r2SCAN meta-GGA gives InGa3AlSb5 (indium gallium aluminum antimonide) (R3m, No. 160) (biaxially strained by +2% in the (0001) plane) (remark: without LO-TO splitting) a highest zone-center phonon of 317 cm⁻¹.
r2SCAN meta-GGA predicts that Cs3Au3P2 (R-3m) (+0.75% uniaxial strain along [11-20]) (remark: without LO-TO splitting) has a highest zone-center phonon of 308 cm⁻¹.
r2SCAN meta-GGA gives LiAgGa2Te4 (lithium silver gallium telluride) (I-4, No. 82) (uniaxially strained by +2.4% along [110]) (remark: without LO-TO splitting) a highest zone-center phonon of 307 cm⁻¹.
r2SCAN meta-GGA predicts that MnHfO3 (R-3) (on the lattice of MnPtO3) (remark: without LO-TO splitting) has a highest zone-center phonon of 695 cm⁻¹.
PET-MAD-S 1.6 (machine-learned potential) predicts that W2ZnO4 (tungsten zinc oxide) (Fd-3m, No. 227) (remark: without LO-TO splitting) has a highest zone-center phonon of 714 cm⁻¹.
DFT (PBEsol) gives Al3As2P (I4/mmm, No. 139) (remark: without LO-TO splitting) a highest zone-center phonon of 290 cm⁻¹.
PET-OMat-S (machine-learned potential) gives NiP2Si (P-4m2, No. 115) (remark: without LO-TO splitting) a highest zone-center phonon of 501 cm⁻¹.
r2SCAN meta-GGA gives Ag2S3SeSiZn (Cm, No. 8) (remark: without LO-TO splitting) a highest zone-center phonon of 500 cm⁻¹.
rVV10 gives WTiMo2Te8 (tungsten titanium molybdenum telluride) (Pmm2, No. 25) (1 GPa) (remark: without LO-TO splitting) a highest zone-center phonon of 270 cm⁻¹.
PET-OMAD-S (machine-learned potential) predicts that YCN2F (Cmcm) (remark: without LO-TO splitting) has a highest zone-center phonon of 2087 cm⁻¹.
PET-OMat-S (machine-learned potential) predicts that the Ni-Al compound NiAl2 (Fm-3m, No. 225) (remark: without LO-TO splitting) has a highest zone-center phonon of 298 cm⁻¹.
rVV10 predicts that NbWS4 (niobium tungsten sulfide) (Amm2, No. 38) (remark: without LO-TO splitting) has a highest zone-center phonon of 399 cm⁻¹.
HSE06 hybrid DFT gives ScTiP2 (scandium titanium phosphide) (R-3m, No. 166) (5 GPa) (remark: without LO-TO splitting) a highest zone-center phonon of 403 cm⁻¹.
r2SCAN meta-GGA predicts that the Mg-Ti-Cu compound MgTi2Cu3 (P4/mmm, No. 123) (same cell size and shape as MgTi2Pd3) (remark: without LO-TO splitting) has a highest zone-center phonon of 219 cm⁻¹.
DFT (PBEsol) predicts that ordered Ba0.5Ca0.5Si2 (P-3m1, No. 164) (remark: without LO-TO splitting) has a highest zone-center phonon of 429 cm⁻¹.
HSE06 hybrid DFT gives Be2CuAlTe4 (beryllium copper aluminum telluride) (I-42m, No. 121) (4.5 GPa) (remark: without LO-TO splitting) a highest zone-center phonon of 514 cm⁻¹.
HSE06 hybrid DFT gives Hf2ZnN (R-3m) (-2.4% biaxial strain in the (0001) plane) (remark: without LO-TO splitting) a highest zone-center phonon of 568 cm⁻¹.
DFT (PBEsol) predicts that InAlAsSb (P2221) (remark: without LO-TO splitting) has a highest zone-center phonon of 324 cm⁻¹.
PET-OMAD-S (machine-learned potential) predicts that Mg3ZnSTe3 (R3m) (remark: without LO-TO splitting) has a highest zone-center phonon of 298 cm⁻¹.
DFT (PBEsol) predicts that Sr2CaRuSe6 (strontium calcium ruthenium selenide) (I4/m, No. 87) (remark: without LO-TO splitting) has a highest zone-center phonon of 266 cm⁻¹.
r2SCAN meta-GGA predicts that ZnInF6 (zinc indium fluoride) (R-3, No. 148) (sheared by +5.4% between the [0001] and [1-100] axes) (remark: without LO-TO splitting) has a highest zone-center phonon of 549 cm⁻¹.
r2SCAN+D3(BJ) predicts that YNbO4 (yttrium niobate) (P2/c, No. 13) (7.5 GPa) (remark: without LO-TO splitting) has a highest zone-center phonon of 827 cm⁻¹. Measurements on YNbO4 (M fergusonite (monoclinic), C2/c) at ambient pressure find a highest zone-centre phonon of 832 cm⁻¹ (Raman-active modes only, Raman spectroscopy).
HSE06 hybrid DFT predicts that the V-Mo-Cr compound V2MoCr (F-43m, No. 216) (biaxially strained by +1.5% in the (001) plane) (remark: without LO-TO splitting) has a highest zone-center phonon of 320 cm⁻¹.
r2SCAN meta-GGA gives NaBiHf2O6 (sodium bismuth hafnium oxide) (Imm2, No. 44) (remark: without LO-TO splitting) a highest zone-center phonon of 798 cm⁻¹.